Simulation summary

| Crystal | Case | Theory | Remark | Distance from the attacked Mg to the leaving O [Å] | Distance from the attacked Mg to the molecule's F [Å] | Distance from the molecule's F to the transferred H [Å] | Distance from the leaving O to the transferred H [Å] |
|---|---|---|---|---|---|---|---|
| amorphous-phase CaMgSi2O6 | reaction Mg-O + HF → Mg-F + H-O of one molecule with one Mg-O bond, one 2.14-Å bond chosen as typical, the Mg under attack bonded to 4 O, the departing O to 1 Si and 3 Mg at 88°, 116° and 133° to that bond, in the reacted structure | r2SCAN+rVV10 | a learned potential made the glass; other bonds change too; the molecule falls apart with no barrier | 3.17 | 1.92 | 2.56 | 0.99 |